[r2SCAN] Li₂HfO₃ (C2/m): rigidity modulus = 55 GPa, Young's modulus E = 139 GPa
[r2SCAN+rVV10] CsSe₄S₅ (P-1): rigidity modulus = 5 GPa, Young's modulus E = 12 GPa
[r2SCAN] CeTb₃Se₆ (R3): rigidity modulus = 21 GPa, Young's modulus E = 57 GPa
[r2SCAN+rVV10] CuSe (P6₃mc): rigidity modulus = 15 GPa, Young's modulus E = 41 GPa
[LDA] CuNi₃Te₈ (P-3m1): rigidity modulus = 34 GPa, Young's modulus E = 88 GPa
[r2SCAN+U] KLiCa2Mg2Mn2V2(PO4)6 (P1): rigidity modulus = 49 GPa, Young's modulus E = 126 GPa
[r2SCAN] Nb₂TlC (R-3m): rigidity modulus = 74 GPa, Young's modulus E = 191 GPa
[r2SCAN] AcNi₅ (P6/mmm): rigidity modulus = 55 GPa, Young's modulus E = 145 GPa